Simulation summary

[ωB97M-V/SMD//B3LYP-D4] hydrolytic Si–N scission by the acid H3O⁺(aq) in a Si(NH2)2F-NHSiH3 cluster representing silicon nitride, 1 further explicit water, etchant at 1 mol/L, associative path (remark: this method missed its lab check; with so few waters the separated reactants lie too high, so the etchant seems too reactive): electronic energy change from the isolated reactants to intermediate 3 (adduct) = -205.8 kJ/mol, TS4 electronic energy relative to infinitely separated reactants (Si-N bond scission) = -172.8 kJ/mol, electronic energy of the post-reaction complex with respect to the separated reactants = -206.7 kJ/mol